{"compound": "ZrSnS₄", "space_group": "C2/c", "system": "2D form, 1 layer", "method": "HSE06+D3", "theoretical band gap [eV]": 1.90}
{"compound": "CuAsTe₃", "space_group": "P2₁", "system": "bismuth at the arsenic position (Bi_As), 1 in 8", "method": "r2SCAN+SOC", "remark": "doubtful: it includes the strain energy of another functional's geometry", "substitution energy [eV]": -0.56}
{"compound": "La₂FeGe₄ (110) surface", "space_group": "Amm2", "system": "7.6 Å film", "method": "MACE-MPA-0 (machine-learned potential)", "surface energy [J/m2]": 1.02}
{"compound": "NaScAs₂O₇", "space_group": "C2", "system": "neutral vacancy on the oxygen sublattice (V_O) (site 1 of 4), 33-atom cell", "method": "HSE06 hybrid DFT", "mean outward shift of the defect site's first shell of neighbours [Å]": -0.235, "largest shift of a host atom [Å]": 0.296}
{"compound": "InGa₂AlO₆ (001) surface", "space_group": "C2/c", "system": "10.4 Å film", "method": "HISS", "theoretical smallest direct gap [eV]": 4.256}
{"compound": "Co₃Pt (100) surface", "space_group": "I4/mmm", "system": "3.6 Å film", "method": "HSE06 hybrid DFT", "remark": "doubtful: the cells may be in different spin or electronic states, so their differences needn't come from the stated change", "work function [eV]": 4.58}
{"compound": "Zr2N2S", "space_group": "P-3m1", "system": "(11-20) surface, 7.2 Å film", "method": "DFT-LDA", "electron affinity [eV]": 3.74}
{"compound": "Fe2Ir5Ni2", "system": "(001) film, about 11 Å thick (on the ordered crystal's own axes), with Ru for the outermost Fe", "method": "r2SCAN meta-GGA", "net moment [μB/atom]": 0.52}
{"compound": "Mg₂Hg₄Se₃Te₃", "space_group": "P1", "system": "aluminum at the mercury position (Al_Hg) (site 3 of 4), 1 in 12", "method": "BEEF-vdW", "remark": "doubtful: it includes the strain energy of another functional's geometry", "substitution energy [eV]": -1.00}
{"compound": "Rh₃Cu₇ (110) surface", "space_group": "C2/m", "system": "10.5 Å film", "method": "HSE06 hybrid DFT", "density of states within about 0.2 eV of the Fermi level [states/eV per atom]": 0.490}
{"compound": "ordered Zr₀.₂₅Ti₀.₇₅Fe", "space_group": "P4/mmm", "system": "neutral antisite iron on the titanium sublattice (Fe_Ti) (site 3 of 3), 32-atom cell, from the pure elements", "method": "optPBE-vdW", "remark": "doubtful: it includes the strain energy of another functional's geometry", "defect formation energy [eV]": 1.35}
{"compound": "NbPd2", "space_group": "Immm", "system": "Cd substituting for Pd, 1 in 18", "method": "r2SCAN meta-GGA", "density of states within about 0.4 eV of the Fermi level [states/eV per atom]": 0.574}
{"compound": "YPt2Cu", "space_group": "I4/mmm", "system": "Ta substituting for Y, 1 in 8", "method": "DFT (PBEsol)", "density of states within about 0.4 eV of the Fermi level [states/eV per atom]": 0.353}
{"compound": "Zr₃SiN (100) surface", "space_group": "Cmcm", "system": "3.4 Å film", "method": "r2SCAN meta-GGA", "work function [eV]": 3.18}
{"compound": "V₄AgGaC₂", "space_group": "P6̄m2", "method": "r2SCAN meta-GGA", "density of states within about 0.2 eV of the Fermi level [states/eV per atom]": 0.527}
{"compound": "BaZn₂GaP", "space_group": "I4mm", "method": "r2SCAN meta-GGA", "lattice constant a [Å]": 4.532, "lattice constant c [Å]": 10.19}
{"compound": "Rb2PdF6", "space_group": "Fm-3m", "system": "(111) surface, 9.9 Å film", "method": "DFT (PBEsol)", "surface energy [J/m2]": 0.10}
{"compound": "NiSe", "space_group": "P3̄m1", "method": "r2SCAN+rVV10", "density of states within about 0.2 eV of the Fermi level [states/eV per atom]": 0.838, "mean Fermi velocity [10⁵ m/s]": 3.695}
{"compound": "MnFe3Co", "space_group": "Imm2", "system": "(100) surface, 3.6 Å film", "method": "PBEsol+DMFT", "largest lasting moment of a d shell in the paramagnet [μB]": 3.765, "largest instantaneous moment of a d shell [μB]": 3.876}
{"compound": "HfSiO4", "space_group": "I41/amd", "system": "Sn substituting for Si, 1 in 8", "method": "LMBJ", "theoretical widest gap near the Fermi level [eV]": 6.379, "theoretical gap between filled and empty levels [eV]": 6.379, "observed": "undoped HfSiO4 (amorphous): band gap 6.0 eV"}
{"compound": "BaSn₂O₃ (001) surface", "space_group": "Imma", "system": "15.4 Å film", "method": "HSE06 hybrid DFT", "electron affinity [eV]": 3.02}
{"compound": "As₂SSe₂", "space_group": "R3̄m", "system": "2D form, 3 layers", "method": "rev-vdW-DF2", "theoretical smallest direct gap [eV]": 0.529}
{"compound": "AuAg₄CuSn₄", "space_group": "Pm", "system": "lead at the tin position (Pb_Sn) (next to 4 Ag, 1 Au, 2 Cu and 3 Sn), 25% Pb", "method": "PBEsol+D3", "density of states within about 0.4 eV of the Fermi level [states/eV per atom]": 0.351}
{"compound": "Ba₆HfO₈", "space_group": "Fm3̄m", "system": "neutral vacancy on the barium sublattice (V_Ba), 30-atom cell, from the pure elements", "method": "MACE-MPA-0 (machine-learned potential)", "defect formation energy [eV]": 5.50}